DFT results

Crystal, System, Functional, Remark, Reactive adsorption energy relative to the gas-phase molecule (negative = exothermic) [eV]
"Al(NMe2)3 adsorbed on Si(100)-(2×1), with one Cl on each dimer atom", "coverage 0.85 per nm², reacted: AlC6H18N3Cl (with Cl from the surface, on Si)", HSE06-D3//r2SCAN+rVV10, "not checked against measurements; counts from the monomer, though the vapour can be largely dimers; other products may be lower", -0.96